Computed values

Compound & Symmetry & System & Functional & Remark & Result \\
\hline
4H-silicon carbide & P6$_{3}$mc, #186 & Ir$_{\mathrm{Si}}$, most stable configuration of each charge state & HSE06 & not checked against measurements & hydrostatic strain-induced shift in formation energy for charge state q = -1 at ΔV/V = -1.5%, with E$_{F}$ at the valence band maximum 150 meV; hydrostatic strain-induced shift in formation energy for charge state q = -1 at ΔV/V = +1.5%, with E$_{F}$ at the valence band maximum -145 meV; strain-induced shift in formation energy under -2% in-plane biaxial strain on (001), q = -1, E$_{F}$ = E$_{VBM}$ 207 meV; strain-induced shift in formation energy under +2% in-plane biaxial strain on (001), q = -1, E$_{F}$ = E$_{VBM}$ -399 meV; strain-induced shift in formation energy for the lowest-energy defect orientation, uniaxial stress along [100], -1% strain, q = -1, E$_{F}$ = E$_{VBM}$ -41 meV; strain-induced shift in formation energy for the lowest-energy defect orientation, uniaxial stress along [100], +1% strain, q = -1, E$_{F}$ = E$_{VBM}$ -135 meV \\
ferroelectric orthorhombic hafnium dioxide & - & (F$_{\mathrm{O}}$–Ti$_{\mathrm{Hf}}$) defect complex, most stable configuration of each charge state & HSE06 & the supercell may bias an open shell's anisotropy; not checked against measurements & hydrostatic strain-induced shift in formation energy for charge state q = -1 at ΔV/V = -1.5%, with E$_{F}$ at the valence band maximum 58 meV; hydrostatic strain-induced shift in formation energy for charge state q = -1 at ΔV/V = +1.5%, with E$_{F}$ at the valence band maximum -56 meV; strain-induced shift in formation energy under -2% in-plane biaxial strain on (001), q = -1, E$_{F}$ = E$_{VBM}$ -4 meV; strain-induced shift in formation energy under +2% in-plane biaxial strain on (001), q = -1, E$_{F}$ = E$_{VBM}$ -54 meV; formation energy relative to the unstrained crystal at -1% strain under [100] uniaxial stress, charge -1, Fermi energy at the valence band edge -19 meV; formation energy relative to the unstrained crystal at +1% strain under [100] uniaxial stress, charge -1, Fermi energy at the valence band edge 16 meV \\
Si (silicon) & - & (As$_{\mathrm{Si}}$–N$_{\mathrm{Si}}$) defect complex, most stable configuration of each charge state & HSE06 & - & ΔE$_{f}$ (q = 0) at a hydrostatic volume change ΔV/V$_{0}$ = -1.5% -179 meV; ΔE$_{f}$ (q = 0) at a hydrostatic volume change ΔV/V$_{0}$ = +1.5% 169 meV; ΔE$_{f}$ at -2% biaxial strain in the (001) plane, lowest-energy defect orientation, q = 0 -332 meV; ΔE$_{f}$ at +2% biaxial strain in the (001) plane, lowest-energy defect orientation, q = 0 256 meV; E$_{form}$(ε = -1%) − E$_{form}$(ε = 0), uniaxial σ ∥ [110], q = 0, lowest-energy orientation -154 meV; E$_{form}$(ε = +1%) − E$_{form}$(ε = 0), uniaxial σ ∥ [110], q = 0, lowest-energy orientation -21 meV \\